DFT results

one-shot HSE06 on r2SCAN+rVV10 orbitals and geometries gives an unsupported (100) nanosheet comprising 6 cationic layers of orthorhombic Pca21-ZrO2 (polarization along c, 1×2 supercell, unpassivated, 1 Hf on Zr sites per 51 Å², in the central layers) (remark: not checked against measurements; the doped film is only metastable) a solution energy (taking up monoclinic HfO2 and giving off monoclinic ZrO2) of 0.024 eV per Hf.